DFT results

face-centered cubic Os, (111)-oriented surface by r²SCAN → specific surface energy 2.88 J m⁻²
Co₄Sc₄Ge₇ (I4/mmm), (100)-oriented surface by r²SCAN → specific surface energy 1.49 J m⁻²